Computed values

r2SCAN+rVV10 run on Sc2Ge3S3Te3 (R3m) finished: density of electronic states g(E) within roughly 0.4 eV on either side of the Fermi level = 0.221 states/eV per atom
r2SCAN meta-GGA run on AuCo₃Sb₁₂ (R3̄), neutral Co-on-Sb antisite defect (next to 2 Co), supercell of 32 atoms finished: density of electronic states g(E) within roughly 0.4 eV on either side of the Fermi level = 0.328 states/eV per atom, spin polarization ratio near the Fermi energy = -2.44 %, total magnetization of the cell = 2.599 Bohr magnetons, largest atomic spin magnetic moment = 2.073 Bohr magnetons
OFR2 run on SnSi₅ (Cmc2₁), In substitutional on Si (site 2 of 5), 1-in-30 replacement finished: density of electronic states g(E) within roughly 0.4 eV on either side of the Fermi level = 0.100 states/eV per atom
r2SCAN+SOC run on Rh₂CaGe₂ (I4/mmm) finished: density of electronic states g(E) within roughly 0.4 eV on either side of the Fermi level = 0.332 states/eV per atom
GGA-PBEsol run on SnRhIrHf (I4̄m2), Zr substitutional on Hf, 1-in-8 replacement (remark: doubtful) finished: density of electronic states g(E) within roughly 0.4 eV on either side of the Fermi level = 0.437 states/eV per atom
HISS run on Ti2AlC MAX phase (P63/mmc), Ge substituting for C, 1 in 8 finished: density of electronic states g(E) within roughly 0.4 eV on either side of the Fermi level = 0.291 states/eV per atom
r2SCAN meta-GGA run on Al₂Mg₆Ba (P4/mmm), Cd substitutional on Mg (12-fold site), 1-in-48 replacement finished: density of electronic states g(E) within roughly 0.4 eV on either side of the Fermi level = 0.402 states/eV per atom
HSE06 hybrid DFT run on Zn₇Au₄Ca₃ (P1̄), neutral Zn-on-Au antisite defect (5-fold site), supercell of 28 atoms finished: density of electronic states g(E) within roughly 0.4 eV on either side of the Fermi level = 0.350 states/eV per atom
GGA-PBEsol run on Pt₅Se₂S₂ (Pc) finished: density of electronic states g(E) within roughly 0.4 eV on either side of the Fermi level = 0.317 states/eV per atom, mixing energy relative to Pt₅Se₄ and Pt₅S₄ in the P21/c structure = 5.678 meV atom⁻¹
HSE06 hybrid DFT run on Mg2ZrPt3 (P-3m1) finished: density of electronic states g(E) within roughly 0.4 eV on either side of the Fermi level = 0.395 states/eV per atom
MS1 run on Cu₂Y₂Mg (P4/mbm) finished: density of electronic states g(E) within roughly 0.4 eV on either side of the Fermi level = 0.855 states/eV per atom
r2SCAN+D3(BJ) run on ordered Hf₀.₅Ti₀.₅Te₂ (P3̄m1), I substitutional on Te (site 2 of 4), 1-in-24 replacement finished: density of electronic states g(E) within roughly 0.4 eV on either side of the Fermi level = 0.422 states/eV per atom
HSEsol run on fcc Pd, substitutional As, 1-in-27 replacement finished: density of electronic states g(E) within roughly 0.4 eV on either side of the Fermi level = 1.145 states/eV per atom
r2SCAN+SOC run on K3WS4 (I-43m), neutral S-on-W antisite, 32-atom cell finished: density of electronic states g(E) within roughly 0.4 eV on either side of the Fermi level = 0.412 states/eV per atom
GAM run on Al₆Ir₅ (C2/m) finished: density of electronic states g(E) within roughly 0.4 eV on either side of the Fermi level = 0.263 states/eV per atom
optB88-vdW run on SnTi₃ (Pm3̄m), As substitutional on Ti, 1-in-24 replacement finished: density of electronic states g(E) within roughly 0.4 eV on either side of the Fermi level = 1.367 states/eV per atom
r2SCAN+rVV10 run on LaCu2Sb2Se2O4 (Fmmm), Cd substituting for Cu, 1 in 6 (remark: doubtful: the average over energy may be far from the value at the Fermi level itself, and can even change the other way) finished: density of electronic states g(E) within roughly 0.4 eV on either side of the Fermi level = 0.205 states/eV per atom
r2SCAN meta-GGA run on SnNi₂Pd (P4/mmm), Zn substitutional on Pd, 1-in-8 replacement (remark: doubtful: the average over energy may be far from the value at the Fermi level itself, and can even change the other way) finished: density of electronic states g(E) within roughly 0.4 eV on either side of the Fermi level = 0.470 states/eV per atom
HSE06 hybrid DFT run on InCu₆O₈Cl (Fm3̄m), neutral He at an interstitial site, supercell of 32 atoms finished: density of electronic states g(E) within roughly 0.4 eV on either side of the Fermi level = 0.358 states/eV per atom
r2SCAN meta-GGA run on InPd₃Ba₂ (R3̄m) finished: density of electronic states g(E) within roughly 0.4 eV on either side of the Fermi level = 0.574 states/eV per atom
r2SCAN meta-GGA run on NbZrHf₂S₈ (P3m1) finished: density of electronic states g(E) within roughly 0.4 eV on either side of the Fermi level = 0.216 states/eV per atom
GFN1-xTB (tight binding) run on MoTiW₂S₈ (P3m1), neutral H at an interstitial site, supercell of 48 atoms finished: density of electronic states g(E) within roughly 0.4 eV on either side of the Fermi level = 0.267 states/eV per atom
GGA-PBEsol run on Si₆GeSn₅ (Cm), neutral Ge-on-Sn antisite defect (site 3 of 5), supercell of 36 atoms finished: density of electronic states g(E) within roughly 0.4 eV on either side of the Fermi level = 0.123 states/eV per atom
HSE06 hybrid DFT run on TaTiC (R3m), neutral C vacancy (site 1 of 2), supercell of 24 atoms finished: density of electronic states g(E) within roughly 0.4 eV on either side of the Fermi level = 0.426 states/eV per atom